Computed values

Nb₂CSTe (P3m1) by DFT (r2SCAN) → calculated energy gap between occupied and unoccupied states 0.000 eV
CuBi3O6 (P2/m), neutral Li interstitial, 40-atom cell by MS0 → calculated energy gap between occupied and unoccupied states 0.000 eV
GeSb4Se7 (P-3m1), S substituting for Se (site 1 of 4), 1 in 21 by rev-vdW-DF2 → calculated energy gap between occupied and unoccupied states 0.102 eV
Al8P3As4Sb (Pm), neutral Sb vacancy, 64-atom cell by DSH → calculated energy gap between occupied and unoccupied states 0.829 eV, total magnetization of the cell 1 Bohr magnetons, largest atomic spin magnetic moment 0.068 Bohr magnetons
SC16 gallium arsenide by hybrid DFT (HSE06) → calculated energy gap between occupied and unoccupied states 0.000 eV
nickel tungstate (P2/c), Sb incorporated on the W sublattice, dopant: Sb, 25% by DFT (PBEsol) (remark: not the ground state) → calculated energy gap between occupied and unoccupied states 0.000 eV
In₃N₂As (P3m1), Ga incorporated on the In sublattice (site 1 of 6), substituted fraction x = 1/18 by DFT (r2SCAN) → calculated energy gap between occupied and unoccupied states 0.000 eV
SiGe (P63mc), neutral Ge vacancy (site 1 of 3), 36-atom cell by vdW-DF-cx (remark: doubtful: the moment doesn't fit the electron count, so bands are partly filled on this k-mesh) → calculated energy gap between occupied and unoccupied states 0.000 eV
In₄NAs₃ (P2₁) by SCAN+rVV10 → calculated energy gap between occupied and unoccupied states 0.000 eV
Ag₂HgSnS₂Se₂ (C2) by DFT (r2SCAN) → calculated energy gap between occupied and unoccupied states 0.137 eV
Ga₃AlPSb₃ (Pmm2), neutral P vacancy, 32-atom supercell by hybrid DFT (HSE06) → calculated energy gap between occupied and unoccupied states 0.000 eV
Ga₆NP₃As₂ (P1) by vdW-DF-cx → calculated energy gap between occupied and unoccupied states 0.000 eV